## diamond cubic Si in Fd-3m, Au on Si's site next to interstitial Li, charge +1, spin 3/2, about C3v symmetry, nucleus: Si with 3 Si at 2.34 Å and 1 Au at 2.42 Å, 2.42 Å from the atom with the most spin
r2SCAN on HSE06 geometries results
remark: the ground state is unsure; the isotropic part lacks core polarization
isotropic hyperfine constant a(²⁹Si): -12.7 MHz
A$_{dip}$(²⁹Si) (A∥ = A$_{iso}$ + 2A_dip): -9.27 MHz

## 4H-silicon carbide, P-B pair ($\mathrm{P_{C}}$–$\mathrm{B_{C}}$), 4H polytype, charge +1, spin 1/2, on the quasi-cubic site of C and the quasi-cubic site of C, about C1 symmetry, nucleus: Si with 4 C at 1.88 to 1.90 Å, 4.76 Å from the atom with the most spin
HSE results
remark: the isotropic part lacks core polarization
isotropic hyperfine constant a(²⁹Si): -6.02 MHz
A$_{dip}$(²⁹Si) (A∥ = A$_{iso}$ + 2A_dip): -3.11 MHz